Calculated properties

tungsten aluminum indium oxide W4Al3InO16 [P-1, no. 2]; AM05 (remark: doubtful: it includes the strain energy of another functional's geometry); energy of mixing from WAlO4 and WInO4 in the I41/a structure: 31.37 meV/atom